First-principles data

Compound & Symmetry & Method & Result & measured \\
\hline
cubic Bi₂₅FeO₄₀ & #195 & r2SCAN+U & density 9.12 g/cm³; energy above competing phases 12 meV/atom & - \\
monoclinic Sc₂Te₃ & #12 & r2SCAN+rVV10 & density 5.29 g/cm³; cohesive energy 4.63 eV/atom & Sc2Te3 (hexagonal): density = 5.29 g/cm³ (298 K); Sc2Te3 (phase not stated): cohesive energy = 4.38 eV per atom (heats of formation) \\
triclinic YV₆W & #2 & r²SCAN & density 7.38 g/cm³; energy above competing phases 48 meV/atom; cohesive energy 5.00 eV/atom; states at Fermi level 1.17 per eV per atom & - \\
hexagonal YMn₂Fe₃ & #183 & r²SCAN & density 6.47 g/cm³; energy above competing phases 128 meV/atom; cohesive energy 4.02 eV/atom; states at Fermi level 0.89 per eV per atom & - \\